Calculated properties

PBE run on MgZnSe2 [P3m1], neutral Zn interstitial, 36-atom cell, from the pure elements (remark: doubtful: it includes the strain energy of another functional's geometry) finished: formation energy = 2.24 eV